formula, symmetry, theory, density of states within about 0.4 eV of the Fermi level [states/eV per atom]
La2Ir, No. 58, rev-vdW-DF2, 0.896